DFT (r2SCAN) run on monoclinic Ga₂O₃, Te substitutional on O, O site, CN = 3 (Ga), d_avg = 1.91 Å, M = 1 μB (q = +1), 0 μB (q = 0) (remark: one charge is never the lowest (negative U)) finished: mass-weighted displacement ΔQ between the charge states (+1/0) = 3.78 amu^½ Å, largest displacement of an atom between the charge states (+1/0) = 0.27 Å
DD-r2SCAN run on wurtzite GaN (P6₃mc), vacancy on the N sublattice neighboring a Si substitutional on Ga, total magnetization (μB): 1 for q = +3, 0 for q = +2, metastable minimum for q = +2 (remark: one charge is never the lowest (negative U); the pair isn't bound at some charges) finished: mass-weighted displacement ΔQ between the charge states (+3/+2) = 3.65 amu^½ Å, largest displacement of an atom between the charge states (+3/+2) = 0.24 Å
DFT (r2SCAN) run on β-Si₃N₄, vacancy on the N sublattice, N site surrounded by 3 Si atoms averaging 1.74 Å away, m_tot(q = -1) = 0 μB, m_tot(q = -2) = 1 μB, q = -2 not in its ground-state configuration finished: mass-weighted displacement ΔQ between the charge states (-1/-2) = 1.25 amu^½ Å, largest displacement of an atom between the charge states (-1/-2) = 0.17 Å
DD-r2SCAN run on 4H-SiC (P6₃mc), vacancy on the C sublattice neighboring a Ti substitutional on Si, at the h site of C and the k site of Si, spin moment 0 μB in charge state +2 and 1 μB in charge state +1 finished: mass-weighted displacement ΔQ between the charge states (+2/+1) = 1.35 amu^½ Å, largest displacement of an atom between the charge states (+2/+1) = 0.14 Å
DFT (r2SCAN) run on zincblende InP, Au substitutional on In, total spin moment of 3 μB in the +1 charge state and 2 μB in the 0 charge state (remark: the spin is unsure; one charge would lose its carrier to a band) finished: mass-weighted displacement ΔQ between the charge states (+1/0) = 2.82 amu^½ Å, largest displacement of an atom between the charge states (+1/0) = 0.12 Å
DD-r2SCAN run on wurtzite AlN (P63mc), vacancy of N, net spin 0 μB at charge +1 and 1 μB at charge 0 finished: mass-weighted displacement ΔQ between the charge states (+1/0) = 1.76 amu^½ Å, largest displacement of an atom between the charge states (+1/0) = 0.14 Å
hybrid DFT (HSE06) run on O vacancy near the interface of SiO₂ on the polar faces of 4H-SiC, d = 3.1 Å into a-SiO₂ from interface 1, 4H-SiC(0001) Si face / a-SiO₂, 2 Si nearest neighbors (remark: one site in one model; this method missed its lab check; includes rebonding) finished: mass-weighted displacement ΔQ between the charge states (+2/0) = 12.5 amu^½ Å
DFT (r2SCAN) run on ZnGaInO₄ (P2/m), vacancy on the O sublattice neighboring an Al substitutional on Ga, ordered-cation cell, O site, neighbours 2 Ga + 2 Zn, d_avg = 1.99 Å, M = 1 μB (q = +1), M = 0 μB (q = 0), metastable at q = +1 (remark: one charge is never the lowest (negative U); the pair isn't bound at some charges) finished: mass-weighted displacement ΔQ between the charge states (+1/0) = 4.76 amu^½ Å, largest displacement of an atom between the charge states (+1/0) = 0.29 Å
hybrid DFT (HSE06) run on Al₂O₃/Ge(001) interface with a nearby oxygen vacancy, 3.4 Å inside the a-Al₂O₃ layer, measured from interface 2 at the lower Ge (001) face, site with 3 Al neighbours (remark: one site in one model; one charge is only metastable; a nearby site is lower; a lower state of another sort isn't counted; includes a wider rearrangement of the stack; not converged with the cell's size; this method missed its lab check; includes rebonding) finished: mass-weighted displacement ΔQ between the charge states (+1/0) = 6.8 amu^½ Å
hybrid DFT (HSE06) run on monoclinic HfO₂ (P2₁/c), As substitutional on O, O site surrounded by 3 Hf atoms averaging 2.08 Å away, m_tot(q = +2) = 1 μB, m_tot(q = +1) = 0 μB, q = +1 not in its ground-state configuration (remark: it has rearranged away from the named sites; one charge is never the lowest (negative U)) finished: mass-weighted displacement ΔQ between the charge states (+2/+1) = 2.22 amu^½ Å, largest displacement of an atom between the charge states (+2/+1) = 0.16 Å
HISS run on Si-I, Zn-vacancy complex, total spin moment of 0 μB in the 0 charge state and 1 μB in the -1 charge state (remark: it has rearranged away from the named sites) finished: mass-weighted displacement ΔQ between the charge states (0/-1) = 11.43 amu^½ Å, largest displacement of an atom between the charge states (0/-1) = 1.31 Å
hybrid DFT (HSE06) run on ordered Hf₀.₅Zr₀.₅O₂ (Pc), Y substitutional on Hf, total spin moment of 1 μB in the 0 charge state and 0 μB in the -1 charge state (remark: the same atoms are lower as another defect) finished: mass-weighted displacement ΔQ between the charge states (0/-1) = 3.09 amu^½ Å, largest displacement of an atom between the charge states (0/-1) = 0.20 Å